Simulation summary

We ran r²SCAN on the (110) surface of HfTaC2 [P4/nmm] (6.8 Å film) and found that its surface energy is 1.69 J/m2.

When a (010)-oriented HgZn2Se3 surface [Cc, no. 9] (18.5 Å thick film) is calculated with OFR2 (remark: doubtful: it includes the strain energy of another functional's geometry), the surface energy is 0.32 J/m2.

We ran GGA-PBEsol on a (010)-oriented Ge2STe surface [P2_1/m, no. 11] (4.0 Å thick film) and found that its surface energy is 0.22 J/m2.

We ran GGA-PBEsol on a (10-10)-oriented MgZr6Bi2 surface [P-62m, no. 189] (13.5 Å thick film) and found that its surface energy is 1.50 J/m2.

We ran HSE on a (10-10)-oriented Mn2Co3Ge surface [P-3m1, no. 164] (6.9 Å thick film) (remark: doubtful: it includes the strain energy of another functional's geometry) and found that its surface energy is 1.95 J/m2.

We ran HISS+SOC on the (001) surface of TaNi [P4/nmm] (5.8 Å film) (remark: doubtful: it includes the strain energy of another functional's geometry) and found that its surface energy is 4.19 J/m2.

When a (010)-oriented Sr2PdAuIn4 surface [Amm2, no. 38] (6.8 Å thick film) is calculated with r²SCAN, the surface energy is 0.87 J/m2.

When a (100)-oriented Ir5Rh4 surface [I4/mmm, no. 139] (8.1 Å thick film) is calculated with HISS (remark: doubtful: it includes the strain energy of another functional's geometry), the surface energy is 2.91 J/m2.

We ran r²SCAN on the (100) surface of Ga3AlBAs5 [Imm2] (5.8 Å film) and found that its surface energy is 0.80 J/m2.

We ran vdW-DF-C09 on a (010)-oriented HfCoSi surface [Pnma, no. 62] (3.8 Å thick film) (remark: doubtful: it includes the strain energy of another functional's geometry) and found that its surface energy is 2.91 J/m2.

We ran r²SCAN on the (11-20) surface of Ge3C [R-3m] (3.6 Å film) and found that its surface energy is 0.64 J/m2.

We ran HSE on a (100)-oriented NiZrGeAs surface [P4/nmm, no. 129] (5.6 Å thick film) (remark: doubtful: it includes the strain energy of another functional's geometry) and found that its surface energy is 1.86 J/m2.

We ran HSE12s on the (100) surface of MgInAl [P4/nmm] (7.7 Å film) (remark: doubtful: it includes the strain energy of another functional's geometry) and found that its surface energy is 0.64 J/m2.

We ran HSE on a (110)-oriented RhNiAl2 surface [Fm-3m, no. 225] (12.4 Å thick film) (remark: doubtful: it includes the strain energy of another functional's geometry) and found that its surface energy is 1.63 J/m2.

We ran r2SCAN+D3(BJ)-ATM on a (100)-oriented SrO2 surface [Immm, no. 71] (14.7 Å thick film) and found that its surface energy is 1.00 J/m2.

When a (100)-oriented Fe5Co3 surface [I4/mmm, no. 139] (9.9 Å thick film) is calculated with HISS (remark: doubtful: it includes the strain energy of another functional's geometry), the surface energy is 2.17 J/m2.

We ran MACE-MPA-0 (machine-learned potential) on the (110) surface of VSnO4 [I41md] (6.9 Å film) and found that its surface energy is 0.89 J/m2.

When a (100)-oriented Ag2HgSiSe4 surface [I-42m, no. 121] (14.6 Å thick film) is calculated with GGA-PBEsol, the surface energy is 0.41 J/m2.

When a (100)-oriented ZrIrCu surface [Cmcm, no. 63] (6.3 Å thick film) is calculated with GGA-PBEsol, the surface energy is 2.22 J/m2.

When a (110)-oriented Mg8La surface [I4/mmm, no. 139] (6.8 Å thick film) is calculated with r²SCAN, the surface energy is 0.78 J/m2.

We ran r²SCAN on the (100) surface of TaMoO4 [Cmmm] (13.9 Å film) and found that its surface energy is 0.92 J/m2.

We ran HSE on a (11-20)-oriented Sc4Ru2ZnGa surface [R-3m, no. 166] (11.4 Å thick film) (remark: doubtful: it includes the strain energy of another functional's geometry) and found that its surface energy is 1.59 J/m2.

We ran MACE-MPA-0 (machine-learned potential) on a (10-10)-oriented Co2NiSi3 surface [P-3m1, no. 164] (13.5 Å thick film) and found that its surface energy is 1.03 J/m2.

We ran r²SCAN on the (10-10) surface of Nb3W2Mo4 [P-3m1] (7.8 Å film) and found that its surface energy is 3.27 J/m2.